| compound | symmetry | method | theoretical density [g cm⁻³] |
|---|---|---|---|
| barium ruthenium tantalum oxide Ba$_{4}$Ru$_{3}$TaO$_{12}$ | R$\bar{3}$m | r²SCAN | 7.38 |